Calculated properties

Crystal & Symmetry & Case & Theory & Result \\
\hline
Mg3ZnS4 & P-43m & (210) surface & r2SCAN meta-GGA & surface energy 0.87 J/m² \\
cubic Zr-Ru-In compound Zr$_3$Ru$_4$In & #229 & - & r2SCAN meta-GGA & shear modulus 92 GPa; Young's modulus 238 GPa \\
orthorhombic barium dysprosium manganese oxide BaDy$_2$MnO$_5$ & #62 & (011) surface & r2SCAN+U & surface energy 1.11 J/m² \\
ScGa7N8 & Cm & interstitial P & the study of a defect (r2SCAN, against HSE06's band edges) & defect's formation energy in mid-gap, under the growth that favours it 5.18 eV; interstitial's formation energy in mid-gap, from its element 4.41 eV \\
hexagonal Ti-Ni-Os compound TiNiOs & #194 & - & r2SCAN meta-GGA & density 12.49 g/cm³; energy above competing phases 107 meV/atom; cohesive energy 6.28 eV/atom; states at Fermi level 0.57 per eV per atom \\
orthorhombic Nb-Pd-Au compound NbPd$_6$Au$_5$ & #65 & (132) surface & RPBE & surface energy 0.96 J/m² \\
orthorhombic yttrium aluminum telluride Y$_2$AlTe & #63 & (010) surface & r2SCAN meta-GGA & surface energy 0.30 J/m² \\
monoclinic VO(AsO$_4$) & #14 & neutral oxygen monovacancy (v$_{O}$), O-rich & r2SCAN meta-GGA & formation energy 2.06 eV \\